DFT results

When monoclinic FeSiP6 (C2/m) is calculated with HSE06 hybrid DFT, the theoretical least direct gap is 0.56 eV, the theoretical band gap with spin-orbit coupling is 0.21 eV and the theoretical least direct gap with spin-orbit coupling is 0.56 eV.

We ran GW (G0W0 from r2SCAN) on monoclinic MgZnGe2O6 (C2/c) and found that its theoretical least direct gap is 5.51 eV, its quasiparticle weight at valence top is 0.78, its quasiparticle weight at conduction bottom is 0.84, its theoretical band gap with spin-orbit coupling is 5.27 eV and its theoretical least direct gap with spin-orbit coupling is 5.51 eV.